monoclinic CaGe7N10 [Pc, No. 7] was studied in r²SCAN shifted to the HSE06 gap, where its n(0) equals 2.06, its ε∞ equals 4.24, its refractive index at 589 nm equals 2.11, its birefringence Δn at long wavelengths equals 0.031, its birefringence (λ = 589 nm) equals 0.033 and its Abbe number equals 29.
Within r²SCAN shifted to the HSE06 gap, trigonal Yb2O2(CN2) [P-3m1, No. 164] is found to have a n(0) of 1.89, an ε∞ of 3.56, a refractive index at 589 nm of 1.92, a birefringence Δn at long wavelengths of 0.279, a birefringence (λ = 589 nm) of 0.298 and an Abbe number of 40.
tetragonal NaGaS2 [I-42d, No. 122] was studied in r²SCAN shifted to the HSE06 gap, where its n(0) equals 2.10, its ε∞ equals 4.40, its refractive index at 589 nm equals 2.18, its birefringence Δn at long wavelengths equals 0.056, its birefringence (λ = 589 nm) equals 0.055 and its Abbe number equals 19.
Within r²SCAN+U shifted to the HSE06 gap, rhombohedral Ni2MnSnO6 [R3, No. 146] is found to have a n(0) of 2.35, an ε∞ of 5.54, a refractive index at 589 nm of 2.54, a birefringence Δn at long wavelengths of 0.001, a birefringence (λ = 589 nm) of 0.011 and an optical absorption edge at 1 μm⁻¹ (direct transitions only) of 2.60 eV.
Within r²SCAN+U shifted to the HSE06 gap, monoclinic Na3Cr3VO8 [C2, No. 5] is found to have a n(0) of 1.98, an ε∞ of 3.93, a refractive index at 589 nm of 2.04, a birefringence Δn at long wavelengths of 0.215, a birefringence (λ = 589 nm) of 0.243 and an Abbe number of 24.
monoclinic BaSnTe3 [C2/m, No. 12] was studied in r²SCAN+rVV10 shifted to the HSE06 gap, where its n(0) equals 3.06, its ε∞ equals 9.38, its refractive index at 589 nm equals 3.21, its birefringence Δn at long wavelengths equals 0.538, its birefringence (λ = 589 nm) equals 0.248 and its optical absorption edge at 1 μm⁻¹ (direct transitions only) equals 1.33 eV.
La5AgTe8 [I-4] was studied in r²SCAN shifted to the HSE06 gap + spin-orbit coupling, where its n(0) equals 3.27, its ε∞ equals 10.7, its refractive index at 589 nm equals 4.18, its birefringence Δn at long wavelengths equals 0.043, its birefringence (λ = 589 nm) equals 0.209 and its optical absorption edge at 1 μm⁻¹ (direct transitions only) equals 1.62 eV.
triclinic Y4Zr3O12 [P1, No. 1] was studied in r²SCAN shifted to the HSE06 gap, where its n(0) equals 1.99, its ε∞ equals 3.98, its refractive index at 589 nm equals 2.03, its birefringence Δn at long wavelengths equals 0.042, its birefringence (λ = 589 nm) equals 0.046 and its Abbe number equals 44.
SrMn3(P2O7)2 [P21/c] was studied in r²SCAN+U shifted to the HSE06 gap, where its n(0) equals 1.67, its ε∞ equals 2.78, its refractive index at 589 nm equals 1.68, its birefringence Δn at long wavelengths equals 0.013, its birefringence (λ = 589 nm) equals 0.013 and its Abbe number equals 69.
PbBi2Po4 [R-3m] was studied in r²SCAN+rVV10 shifted to the HSE06 gap, where its n(0) equals 6.70, its ε∞ equals 44.9, its refractive index at 589 nm equals 3.20, its birefringence Δn at long wavelengths equals 0.123, its birefringence (λ = 589 nm) equals 0.917 and its optical absorption edge at 1 μm⁻¹ (direct transitions only) equals 0.64 eV.
tetragonal NiAlIO6 [P42nm, No. 102] was studied in r²SCAN shifted to the HSE06 gap, where its n(0) equals 2.01, its ε∞ equals 4.03, its refractive index at 589 nm equals 2.06, its birefringence Δn at long wavelengths equals 0.085, its birefringence (λ = 589 nm) equals 0.081 and its Abbe number equals 23.
triclinic C15H13N3O2S [P-1, No. 2] was studied in r²SCAN+rVV10 shifted to the HSE06 gap, where its n(0) equals 1.95, its ε∞ equals 3.80, its refractive index at 589 nm equals 2.20, its birefringence Δn at long wavelengths equals 0.555, its birefringence (λ = 589 nm) equals 1.037 and its optical absorption edge at 1 μm⁻¹ (direct transitions only) equals 2.36 eV.
(H3O)Ag(HSO4)2 [P21/c] was studied in r²SCAN+rVV10 shifted to the HSE06 gap, where its n(0) equals 1.60, its ε∞ equals 2.56, its refractive index at 589 nm equals 1.61, its birefringence Δn at long wavelengths equals 0.067, its birefringence (λ = 589 nm) equals 0.069 and its Abbe number equals 81.
orthorhombic Mn2O(PO4)2 [Pnma, No. 62] was studied in r²SCAN+U shifted to the HSE06 gap, where its n(0) equals 2.08, its ε∞ equals 4.34, its refractive index at 589 nm equals 2.28, its birefringence Δn at long wavelengths equals 0.141, its birefringence (λ = 589 nm) equals 0.238 and its optical absorption edge at 1 μm⁻¹ (direct transitions only) equals 2.19 eV.
triclinic C10H14O3Se [P-1, No. 2] was studied in r²SCAN+rVV10 shifted to the HSE06 gap, where its n(0) equals 1.69, its ε∞ equals 2.87, its refractive index at 589 nm equals 1.71, its birefringence Δn at long wavelengths equals 0.137, its birefringence (λ = 589 nm) equals 0.148 and its Abbe number equals 45.
triclinic K2(NO2)(NO3) [P1, No. 1] was studied in r²SCAN shifted to the HSE06 gap, where its n(0) equals 1.51, its ε∞ equals 2.29, its refractive index at 589 nm equals 1.53, its birefringence Δn at long wavelengths equals 0.294, its birefringence (λ = 589 nm) equals 0.315 and its Abbe number equals 39.